DFT results

With r²SCAN, we obtain for ZrFeRbS$_3$ (space group Cmcm) a net magnetic moment μ of 0.50 μ_B/atom. With r2SCAN+rVV10, we obtain for VCaRbS$_4$ (space group P2$_1$/m) a density-of-states mass of conduction electrons of 2.2 m_e, a conduction-band effective DOS at room temperature of 8e+19 cm⁻³, an energy separation to the next conduction band of 0.24 eV, a hole effective mass of 1.2 m_e, a hole density-of-states effective mass of 3.5 m_e and a VB effective density of states at room temperature of 1.7e+20 cm⁻³. With r²SCAN, we obtain for SnInCu$_2$S$_4$ (space group I-42m) a V$_{zz}$ at the Cu nucleus of -0.48 ×10²¹ V/m², a Cu-site field-gradient asymmetry parameter of 0.00, a Cu quadrupolar coupling magnitude of 2.56 MHz, a Cu NQR frequency ν$_{NQR}$ (highest line) of 1.28 MHz, a V$_{zz}$ at the In nucleus of -2.95 ×10²¹ V/m² and an In-site field-gradient asymmetry parameter of 0.00. Calculations on AlCsP$_2$TeS$_6$ (space group C2) with r2SCAN+rVV10 yield a 5p orbital population per Te atom (occupied states) of 4.0, an occupied Te 5p band center relative to the valence band maximum of -2.07 eV, a 3p orbital population per S atom (occupied states) of 4.6 and an occupied S 3p band center relative to the valence band maximum of -2.53 eV. With r²SCAN, we obtain for In$_2$Cu$_5$Ni (space group P4/mmm) a cell volume per atom of 13.6 Å3/atom. Calculations on RhNdSi$_3$ (space group I4mm) with r²SCAN yield a cell volume per atom of 17.5 Å3/atom. Calculations on Zn$_3$Ir$_2$NiZr$_3$ (space group P-62m) with r²SCAN yield a V$_{zz}$ at the Zr nucleus of 5.22 ×10²¹ V/m², a Zr-site field-gradient asymmetry parameter of 0.18, a Zr quadrupolar coupling magnitude of 22.2 MHz, a Zr NQR frequency ν$_{NQR}$ (highest line) of 6.62 MHz, a V$_{zz}$ at the Ni nucleus of 1.33 ×10²¹ V/m² and a Ni-site field-gradient asymmetry parameter of 0.00. With r²SCAN, we obtain for AlCu (space group Cmcm) a R at λ = 450 nm of 61 %, a R at λ = 550 nm of 62 %, a R at λ = 633 nm of 65 % and a R at λ = 650 nm of 66 %. With r²SCAN, we obtain for ZnPt$_7$Ge$_2$ (space group I4/mmm) an average volume of platinum atoms by Bader partitioning of 18.2 Å3, an average volume of zinc atoms by Bader partitioning of 10.1 Å3 and an average volume of germanium atoms by Bader partitioning of 10.7 Å3. Calculations on LaPtAl (space group P-62m) with r²SCAN yield a 3p orbital population per Al atom (occupied states) of 2.1 and a barycentre of the filled part of the Al 3p band referenced to the Fermi energy of -2.76 eV. Calculations on BiAg$_2$Cl$_5$ (space group C2/c) with r2SCAN+rVV10 yield a V$_{zz}$ at the Ag nucleus of 3.34 ×10²¹ V/m², an Ag-site field-gradient asymmetry parameter of 0.55, a V$_{zz}$ at the Bi nucleus of 20.0 ×10²¹ V/m², a Bi-site field-gradient asymmetry parameter of 0.56, a Bi quadrupolar coupling magnitude of 204 MHz and a Bi NQR frequency ν$_{NQR}$ (highest line) of 33.1 MHz. With r²SCAN, we obtain for Al$_2$MgTeO$_6$ (space group C2/c) a linear pressure coefficient of E$_g$ of 26.2 meV/GPa, a computed bandgap volume deformation potential α$_V$ of -2.80 eV, a computed derivative of the smallest direct gap with respect to ln V of -2.42 eV and a modulus of hydrostatic compression of 107 GPa.